Simulation summary

- Mg-doped layered hexagonal ZnS (4.17% of cation sites, layers held flat), fully relaxed, single Zn<sub>46</sub>Mg<sub>2</sub>S<sub>48</sub> SQS: r2SCAN+rVV10 mean net Bader charge of Zn 1.00 e, mean net Bader charge of Mg 1.69 e, mean net Bader charge of S -1.03 e